First-principles data

Q: What does DFT (PBEsol) give for ZnIrBr6 (space group P-3)?
A: The density of states within about 0.4 eV of the Fermi energy is 0.638 states/eV per atom.